Computed values

When InAl4P5 (space group R3m) (at 1.5 GPa) is calculated with r2SCAN (remark: without LO-TO splitting), the highest optical phonon frequency at Γ is 485 cm-1.